Crystal & Space group & Case & Theory & Result \\
\hline
Ni$_{2}$Al & P$\bar{6}$2m, no. 189 & - & DFT (r2SCAN) & density of states N(E) averaged over approximately E$_{F}$ ± 0.2 eV 0.633 states/eV per atom \\
EuAgSeF & P4/nmm, no. 129 & ε = +3% along [110], all other strain components zero & hybrid DFT (HSE06) & largest local spin magnetic moment μ$_{spin}$ 6.882 μB; strain energy 4.859 meV per atom; axial stress under uniaxial loading (tensile positive) 2.439 GPa \\
MgZnPtO$_{4}$ & Imma, no. 74 & - & mBEEF & formation energy per atom -1.67 eV/atom \\
Ag$_{5}$Al & P4/mmm, no. 123 & under 6 GPa & DFT (r2SCAN) & softest optical mode frequency at q = 0 (negative if unstable) 62.57 cm⁻¹ \\
Sc$_{4}$SnO$_{2}$Se & P$\bar{6}$m2, no. 187 & - & optPBE-vdW & density of states N(E) averaged over approximately E$_{F}$ ± 0.2 eV 0.429 states/eV per atom \\
RbLi2InCl6 & R-3 & - & DFT-PBEsol & formation energy per atom -1.66 eV/atom \\
W$_{2}$MoC$_{2}$Si & Amm2, no. 38 & - & MACE-MPA-0 (machine-learned potential) & bulk modulus 278 GPa \\
Pt$_{6}$AlGe & I$\bar{4}$2m, no. 121 & - & hybrid DFT (HSE06) & calculated band gap E$_{g}$ 0.00 eV \\